Crystal & System & Theory & Remark & Initial-state In 1s core-level binding energy shift relative to the In average in the defect-free film [eV] & Change in the atom's initial-state In 1s binding energy on introducing the defect [eV] \\
\hline
melt-quenched amorphous InGaZnO₄ (quench rate 3 K/ps) & In atom (bonded to 5 O and 1 H; to 6 O without the defect; 2.01 Å from the defect) at interstitial H (charge -1; as H on metal; nearest metals Zn at 1.8 Å, In at 2.0 Å, In at 2.4 Å, Ga at 2.7 Å and Ga at 2.7 Å) & r2SCAN meta-GGA & not checked against measurements; a learned potential made the glass; usually not the lowest form at this charge; without the cell's charged background, about 0.2 eV higher per unit of positive charge; with the core hole its sign may differ & 0.07 & -0.31 \\